Simulation summary

Compound; Space group; Functional; Average Rb Bader charge [e]; Average Mn Bader charge [e]; Average Te Bader charge [e]
MnRbTe2; I-4m2; r2SCAN+rVV10; 0.78; 0.93; -0.85